formula  space group  method  result
In2Se  No. 164  optPBE-vdW  density of electronic states g(E) within roughly 0.2 eV on either side of the Fermi level 0.242 states/eV per atom
SiBi4Te7  P-3m1  r²SCAN+rVV10  ΔEf -0.17 eV per atom